DFT results

BiGaO3 in P2_1/c by r²SCAN+rVV10 => E_f -1.69 eV atom⁻¹
Sc4TiAs5 in I4/m by PBEsol => E_f -1.31 eV atom⁻¹
NaCaClBr2 in Cmcm by SCAN+rVV10 (remark: doubtful: it includes the strain energy of another functional's geometry) => E_f -2.33 eV atom⁻¹
Hf2Nb2CN2 in Imm2 by HSE06 (remark: doubtful: it includes the strain energy of another functional's geometry) => E_f -1.14 eV atom⁻¹
Pd4Se in P-42_1c by LDA (remark: doubtful: it includes the strain energy of another functional's geometry) => E_f -0.08 eV atom⁻¹
ZrTiTa3Si4 in P21 by PBEsol => E_f -0.80 eV atom⁻¹
WAg in Cmme by r²SCAN+SOC => E_f 0.37 eV atom⁻¹
ReW2Ni12 in I4/m by PBEsol => E_f -0.12 eV atom⁻¹
ordered TiIn0.8Al0.2 in P4/mmm by LDA (remark: doubtful: it includes the strain energy of another functional's geometry) => E_f -0.28 eV atom⁻¹
CuGeO3 (copper metagermanate) in C2/m by MACE-MPA-0+D3(BJ) (machine-learned potential) (remark: not the ground state) => E_f -1.30 eV atom⁻¹
YNi2In in R-3m by PBEsol => E_f -0.39 eV atom⁻¹
Fe4Pt3Ni in C2/m by r2SCAN => E_f -0.29 eV atom⁻¹
Sc2Zr2Fe2SiGe3 in Cm by LDA (remark: doubtful: it includes the strain energy of another functional's geometry) => E_f -0.84 eV atom⁻¹
L21 CeCu2In by MACE-MPA-0 (machine-learned potential) => E_f -0.25 eV atom⁻¹
Li2UBr6 in C2/m by PET-OMat-S+D3(BJ) (machine-learned potential) => E_f -1.65 eV atom⁻¹
YBiO3 in R-3 by MS1 (remark: doubtful: it includes the strain energy of another functional's geometry) => E_f -2.41 eV atom⁻¹
Mo7W2Ir3Pt3Al9 in P1 by PET-OMAD-S (machine-learned potential) => E_f -0.25 eV atom⁻¹
Co3Ru3Ge2Si in P-62m by PBEsol => E_f -0.15 eV atom⁻¹
Ru3Rh3Co2 in R-3m by SevenNet-l3i5 (machine-learned potential) => E_f 0.10 eV atom⁻¹
Ir2Si in Pnma by r2SCAN => E_f -0.49 eV atom⁻¹
K2IrBr6 in C2/m by LDA (remark: doubtful: it includes the strain energy of another functional's geometry) => E_f -1.33 eV atom⁻¹
HfTaGe in I4/mmm by MACE-MPA-0 (machine-learned potential) => E_f -0.55 eV atom⁻¹
SrMgSe2 in R-3m by PET-MAD-S 1.6 (machine-learned potential) => E_f -1.89 eV atom⁻¹
TaVMo in P4/nmm by PBEsol => E_f -0.08 eV atom⁻¹
CrSb3S8 in R-3m, nanosheet, 1L by rVV10 => E_f -0.30 eV atom⁻¹
NiSeS in R-3m by LDA (remark: doubtful: it includes the strain energy of another functional's geometry) => E_f -0.38 eV atom⁻¹
Au3Ag2In3 in P6_3/mcm by PET-MAD-S 1.6 (machine-learned potential) => E_f -0.17 eV atom⁻¹
Ba3Ta2TiO9 in P-3m1 by PBEsol => E_f -3.14 eV atom⁻¹
Zr3NbN3 in Cmcm by PBEsol => E_f -1.60 eV atom⁻¹
Nb2MoGe2 in P4/mbm by AM05 => E_f -0.37 eV atom⁻¹
beta-niobium hemicarbide by PET-MAD-S 1.6 (machine-learned potential) => E_f -0.60 eV atom⁻¹; vs measured: Nb2C (α, orthorhombic): formation enthalpy -191.5 kJ/mol, or -0.6616 eV/atom
Mo4ReS9Te in Cm by r2SCAN (remark: doubtful: it includes the strain energy of another functional's geometry) => E_f -0.79 eV atom⁻¹